Computed values

Within r²SCAN, Sc2AgZn3 in Pmm2 (remark: metallic, and in good metals electrons carry most of the heat) is found to have a Pugh ratio (K/G) of 1.91, a longitudinal wave velocity of 4.87 km s⁻¹, a shear wave velocity of 2.71 km s⁻¹, a Debye-averaged speed of sound of 3.01 km s⁻¹, a T$_D$ of 344 K and a κ$_{min}$ of 0.84 W/(m K).